Simulation summary

| Crystal | Space group | Case | Theory | Remark | Result | expt. |
|---|---|---|---|---|---|---|
| monoclinic HgIrO4 | P2/m, no. 10 | - | GGA-PBEsol | - | calculated electronic band gap 0.00 eV | - |
| rhombohedral CdPb3Te4 | R-3m, no. 166 | - | GGA-PBEsol | - | G_Hill 19.24 GPa; VRH Young's modulus 50.86 GPa; single-crystal elastic constant C11 71.77 GPa; single-crystal elastic constant C12 33.62 GPa; single-crystal elastic constant C13 37.96 GPa | - |
| L21 FeCo2Ge | - | - | revTPSS | - | density of states N(E) averaged over approximately EF ± 0.2 eV 0.743 states/eV per atom; Fermi-surface average of vF 2.878 10⁵ m/s; spin polarisation near the Fermi level -53.88 %; largest atomic spin magnetic moment 2.886 μ_B | - |
| orthorhombic Cu2Ge2SSe3 | Cmmm, no. 65 | - | GGA-PBEsol | - | volume 17.9 Å3/atom | - |
| orthorhombic HgAuCsO2 | Cmme, no. 67 | - | evGW@r²SCAN | - | calculated electronic band gap 2.63 eV | - |
| MoCu2Al | P4/mmm | - | HSE | - | frequency of the lowest Γ-point optical mode (negative values denote imaginary frequencies) 151.5 cm-1 | - |
| tetragonal CrSrO2 | P4/mmm, no. 123 | - | PBEsol+SOC | not the ground state | density of states N(E) averaged over approximately EF ± 0.2 eV 0.735 states/eV per atom; largest atomic spin magnetic moment 2.641 μ_B; largest magnitude of the atomic orbital moment μL 0.042 μ_B | - |
| trigonal Zn5Hg3S7Se | P3m1, no. 156 | - | HSE | - | calculated electronic band gap 1.39 eV | - |
| hexagonal neon (Ne) | P63/mmc, no. 194 | - | RS-DDH | - | calculated electronic band gap 21.11 eV | Ne (solid, Fm-3m): band gap 21.69 eV (0 K) |
| YAlSi2 | P-3m1 | - | GGA-PBEsol | without LO-TO splitting | maximum zone-center phonon frequency (no LO-TO splitting) 395 cm-1 | - |
| tetragonal Ni2RhNb | P4/mmm, no. 123 | - | HSE | - | frequency of the lowest Γ-point optical mode (negative values denote imaginary frequencies) 129.7 cm-1 | - |
| rhombohedral ZnPdPt2Mg4 | R-3m, no. 166 | - | PET-OMat-S (machine-learned potential) | - | bulk modulus B 93 GPa | - |
| monoclinic CdAl7Ir2Ca2 | P2/m, no. 10 | - | GGA-PBEsol | - | density of states N(E) averaged over approximately EF ± 0.4 eV 0.366 states/eV per atom; G_Hill 43.08 GPa; VRH Young's modulus 110.0 GPa; polycrystalline Poisson's ratio ν (Hill average) 0.277; vL (polycrystal) 5.008 km/s; shear sound speed (polycrystalline) 2.782 km/s | - |
| Ir2CoPt | P4mm | spins up-up-down-down | r²SCAN | doubtful | ΔE with respect to the parallel-spin start 72.21 meV per Co atom | - |
| Fe2Pt2Ni3 | Cmmm | +1% uniaxial strain along [100], other dimensions held | EAM (force field) | - | energy difference ΔE with respect to the unstrained lattice 1.086 meV per atom; σ (uniaxial, tension positive) 2.932 GPa | - |
| NaZrPO5 | C2/c | +2.4% biaxial strain in the (001) plane | DD-r²SCANH | - | threshold energy for strong absorption (10 per micrometer) 7.909 eV; reflectance at 589 nm 5.992 %; index of refraction at 589 nm 1.648; optical extinction coefficient at a wavelength of 589 nm 0.000; index of refraction at 193 nm 1.851; optical extinction coefficient at a wavelength of 193 nm 0.000 | - |
| hexagonal InTi4N2S | P-6m2, no. 187 | +2.4% (11-20) biaxial strain | r²SCAN | - | relative change in the (11-20) interplanar spacing -1.392 % | - |
| tetragonal Sn3Ru4Mn | I4/mmm, no. 139 | - | r²SCAN | - | bulk modulus B 195 GPa | - |
| NaTiS2 | P-3m1 | - | WC | doubtful: it includes the strain energy of another functional's geometry | heat of formation -1.42 eV/atom | - |
| orthorhombic Mo4WNb2 | Fmm2, no. 42 | - | GGA-PBEsol | - | volume 15.9 Å3/atom | - |
| tetragonal InNiZr4 | P4/mcc, no. 124 | under 6 GPa pressure | v2-sregTM | doubtful | index of refraction at 589 nm 2.527 | - |
| orthorhombic Pd2Ta2GeSi | Pmc21, no. 26 | - | HSE | - | heat of formation -0.64 eV/atom | - |
| monoclinic Al4PAsBiSb | Pm, no. 6 | - | HSE | doubtful | average electron effective mass 0.17 m₀ | - |
| tetragonal NiCrHf2 | P4/mmm, no. 123 | - | SevenNet-0 (machine-learned potential) | - | bulk modulus B 158 GPa | - |
| orthorhombic SnAgNi2 | Ama2, no. 40 | under 4 GPa pressure | r²SCAN | - | density of states N(E) averaged over approximately EF ± 0.2 eV 0.590 states/eV per atom | - |
| Ag7Cu | R-3m | - | GGA-PBEsol | - | density of states N(E) averaged over approximately EF ± 0.2 eV 0.265 states/eV per atom | - |
| rhombohedral AlAg4 | R-3m, no. 166 | - | BEEF-vdW | - | volume 18.0 Å3/atom | - |
| monoclinic CrRbI3 | C2/m, no. 12 | FM | WC | - | largest atomic spin magnetic moment 3.932 μ_B | - |
| LuPt2Al2 | P4/nmm | -2% uniaxial strain along [110] | SG4 | - | density of states N(E) averaged over approximately EF ± 0.2 eV 0.448 states/eV per atom; energy difference ΔE with respect to the unstrained lattice 3.726 meV per atom; σ (uniaxial, tension positive) -3.537 GPa | - |
| monoclinic Ni5Co | C2/m, no. 12 | +1% (001) biaxial strain | MEAM (force field) | - | volume 11.1 Å3/atom | - |
| monoclinic C12H12Se4 | C2/m, no. 12 | under 4.5 GPa pressure | r²SCAN+D3(BJ) | - | calculated electronic band gap 1.46 eV | - |
| triclinic Ga2MnS2Se2 | P1, no. 1 | - | GGA-PBEsol | without LO-TO splitting | maximum zone-center phonon frequency (no LO-TO splitting) 336 cm-1 | - |